With LDA on r2SCAN geometries, we obtain for slip by 1/3[20-2-1] on (01-12) in Ga2O3 (R-3c) (between atomic planes 1.43 Å apart) (remark: not checked against measurements; the true top may lie between two points) a unstable stacking fault energy (also relaxed sideways) of 4032 mJ/m².
Calculations on slip by [0001] on (11-20) in TiB2 (P6/mmm) (between atomic planes 1.51 Å apart) with DFT-r2SCAN (remark: not checked against measurements) yield a unstable stacking fault energy (also relaxed sideways) of 4496 mJ/m² and a fraction of the slip at the energy's maximum (also relaxed sideways) of 0.5.
Calculations on slip by 1/2[1-10] on the (111) plane in SiC (silicon carbide) (F-43m) (in the shuffle set, with 2×10²⁰ free electrons per cm³) with LDA on r2SCAN geometries (remark: not checked against measurements) yield a unstable stacking fault energy (also relaxed sideways) of 3451 mJ/m².
With DFT-r2SCAN, we obtain for slip by 1/2[1-11] on the (110) plane in CoAl (cobalt aluminide) (Pm-3m) (remark: not checked against measurements) a unstable stacking fault energy (relaxed only along the normal) of 1637 mJ/m², a fraction of the slip at the energy's maximum (relaxed only along the normal) of 0.62, a greatest restoring stress (relaxed only along the normal) of 18.67 GPa and a fault energy after the whole slip (relaxed only along the normal) of 1470 mJ/m².
Calculations on slip by 1/3[1-100] on the (0001) plane in Zr (zirconium) (P63/mmc) (under 3% compressive strain along the plane's normal, counting the work against that constant stress) with LDA on r2SCAN geometries (remark: not checked against measurements) yield a unstable stacking fault energy (relaxed only along the normal) of 202 mJ/m² and a fault energy after the whole slip (relaxed only along the normal) of 162 mJ/m².
Calculations on slip by 1/2[1-10] on the (110) plane in Rh (rhodium) (Fm-3m) with LDA on r2SCAN geometries (remark: not checked against measurements) yield a unstable stacking fault energy (relaxed only along the normal) of 1274 mJ/m².
Calculations on slip by 1/2[1-10] on the (111) plane in InSb (indium antimonide) (F-43m) (in the shuffle set, under 3% tensile strain along the plane's normal, counting the work against that constant stress) with LDA on r2SCAN geometries (remark: not checked against measurements) yield a unstable stacking fault energy (relaxed only along the normal) of 664 mJ/m².
With PBEsol on r2SCAN geometries, we obtain for slip by 1/3[1-100] on the (0001) plane in Hf (hafnium) (P63/mmc) (remark: not checked against measurements) a unstable stacking fault energy (relaxed only along the normal) of 437 mJ/m² and a fault energy after the whole slip (relaxed only along the normal) of 326 mJ/m².
Calculations on slip by 1/2[1-10] on the (111) plane in Pb (lead) (Fm-3m) with RPBE on r2SCAN geometries (remark: not checked against measurements) yield a unstable stacking fault energy (also relaxed sideways) of 54.3 mJ/m².
With DFT-r2SCAN, we obtain for slip by 1/2[1-10] on the (111) plane in ZnTe (zinc telluride) (F-43m) (in the shuffle set, under 3% compressive strain along the plane's normal, counting the work against that constant stress) (remark: not checked against measurements) a unstable stacking fault energy (relaxed only along the normal) of 791 mJ/m², a fraction of the slip at the energy's maximum (relaxed only along the normal) of 0.5 and a greatest restoring stress (relaxed only along the normal) of 6.25 GPa.
With LDA on r2SCAN geometries, we obtain for slip by 1/3[2-1-10] on the (0001) plane in InAs (indium arsenide) (P63mc) (in the shuffle set) (remark: not checked against measurements) a unstable stacking fault energy (relaxed only along the normal) of 781 mJ/m².
With DFT-r2SCAN, we obtain for slip by 1/2[1-10] on (111) in C (Fd-3m) (in the shuffle set, with 10×10²⁰ free holes per cm³) (remark: not checked against measurements) a unstable stacking fault energy (also relaxed sideways) of 8620 mJ/m² and a fraction of the slip at the energy's maximum (also relaxed sideways) of 0.5.